{"compound": "gaseous MgCp(iPr)", "system": "name: (cyclopentadienyl)(isopropyl)magnesium", "method": "binary-encounter-Bethe (BEB) theory on G0W0 levels//ωB97X-D3(BJ)", "remark": "this method missed its lab check", "maximum of the total ionization cross section σ_ion(E) for electron collisions [Å²]": 24.4}